{"formula": "BaYAuTe3", "sg": "Cmcm", "xc": "HSE06 with spin-orbit coupling", "computed energy gap [eV]": 0.97}
{"formula": "Ag2GaO4", "sg": "I41/amd", "xc": "DFT-r2SCAN", "shear modulus [GPa]": 26, "E [GPa]": 70}
{"formula": "Th7Co4Ge2Si7", "sg": "Pm", "xc": "DFT-r2SCAN", "maximum local magnetic moment [μ_B]": 0.46, "μ_0M_s [T]": 0.00, "absolute value of the spin polarization at E_F [%]": 0.00}
{"formula": "HfZr2Ni2", "sg": "C2/m", "case": "(20-3) slab, NM calculation", "xc": "DFT-r2SCAN", "E_vac − E_F [eV]": 3.31}
{"formula": "YbIr3Ge2", "sg": "Imma", "xc": "DFT-r2SCAN", "net magnetic moment μ [μB per atom]": 0.00}
{"formula": "GeSiO4", "sg": "Cmmm", "xc": "DFT-r2SCAN", "net magnetic moment μ [μB per atom]": 0.00}
{"formula": "LaSm2Co", "sg": "Pnma", "xc": "DFT-r2SCAN", "remark": "4f moments left out", "net magnetic moment μ [μB per atom]": 0.07}
{"formula": "Ta2RuAu", "sg": "P4/mmm", "xc": "DFT-r2SCAN", "formation energy [eV per atom]": -0.16}
{"formula": "BaCaBe4N4", "sg": "P4/nbm", "xc": "DD-r2SCANH with spin-orbit coupling", "DD-r²SCANH E_g(min. direct) − E_g(fundamental) [eV]": 0.04}
{"formula": "MgSiO3 ilmenite", "case": "(10-10) slab", "xc": "DFT-r2SCAN", "surface formation energy [J/m²]": 1.41}
{"formula": "coesite (SiO2)", "sg": "C2/c", "case": "interstitial Na", "xc": "the study of a defect (r2SCAN, against HSE06's band edges, with one trapped carrier's self-interaction removed)", "ΔH_f of the defect at E_F = E_VBM + E_g/2 in its most favorable growth limit [eV]": 0.99, "E_f(Na_i) at E_F = E_VBM + E_g/2 with μ_Na at its elemental value [eV]": -0.01}
{"formula": "Li6TaSb17O48", "sg": "P1", "case": "(021) slab", "xc": "DFT-r2SCAN", "remark": "perhaps lowered by a distortion", "surface formation energy [J/m²]": 1.68}